Simulation summary

SrCuAsF (101) (space group P4/nmm), slab thickness = 11.0 Å by hybrid DFT (HSE06) (remark: doubtful: it includes the strain energy of another functional's geometry) -> surface energy 0.66 J/m2